DFT results

At the PBEsol level, orthorhombic perovskite NaCoF3 (remark: not the ground state) shows a net magnetic moment of 0.60 μB per atom.
According to r2SCAN+rVV10, a (010) slab of NiV2O6 (nickel metavanadate) (space group Amm2) (t_film = 10.7 Å) has a net magnetic moment of 0.22 μB per atom.
According to TM, the (001) surface of Cd2CuP2O8 (space group P-1) (19.5 Å film) has a net magnetic moment of 0.08 μB per atom.
According to r2SCAN, the (11-20) surface of Co4Pd2Ni (space group R3m) (3.9 Å film) has a net magnetic moment of 1.36 μB per atom.
According to PBEsol, a (11-20) slab of RbCrSe2 (space group P-3m1) (t_film = 5.7 Å) has a net magnetic moment of 0.75 μB per atom.
At the LDA level, a (10-10) slab of MnAl5 (space group P-62m) (t_film = 4.0 Å) shows a net magnetic moment of 0.34 μB per atom.
At the r2SCAN level, a (100) slab of Ba2Ag2CoO2Se2 (space group I4/mmm) (t_film = 8.1 Å) (remark: doubtful: the cell isn't fully relaxed) shows a net magnetic moment of 0.29 μB per atom.
At the SOGGA level, Sc4Co6InGa (space group P-3m1) (remark: doubtful) shows a net magnetic moment of 0.13 μB per atom.